A Si atom (bonded to 4 Si at 2.36 to 2.52 Å; 3.5 Å from the defect's centre; 8.5 Å into the Si from the interface) at a Si vacancy (charge 0; 6.7 Å into the Si from the interface) in a stack of Si(110) with an overlayer of SiO2 was studied in hybrid DFT (HSE06) (remark: one small model of the interface), where its IAO atomic charge of silicon in the electronic ground state equals 0.00 e.